Calculated properties

bare GaAs(110) surface, reaction AsH3(g) → AsH2* + H* (dissociative adsorption; AsH2 goes to the Ga atom and H to the Sb atom) at two bonded surface atoms (bare Ga and bare Sb), surface cell area 1.35 nm²
functional: r2SCAN+rVV10
R(As-Ga) in the transition-state geometry, new bond: 2.58 angstrom
R(H-Sb) in the transition-state geometry, new bond: 2.10 angstrom
transition-state interatomic distance of the As–H bond broken in the reaction: 2.09 angstrom
lower bound on the imaginary frequency of the transition state: 583 cm⁻¹